Simulation summary

DFT-LDA run on Mg2AuAg (P4/mmm) finished: formation energy = -0.47 eV/atom
MACE-MPA-0 (machine-learned potential) run on monoclinic BaRu2S4O2 (C2, #5) (remark: doubtful: it relaxed to a cell whose proportions differ from the given one's by over 8%) finished: formation energy = -0.85 eV/atom
DFT-LDA run on monoclinic KRbIn2As2O (Cm, #8) (remark: doubtful: it includes the strain energy of another functional's geometry) finished: formation energy = -0.82 eV/atom
hybrid DFT (HSE06) run on CdMnS2 (Pmm2) (remark: not the ground state) finished: formation energy = -0.97 eV/atom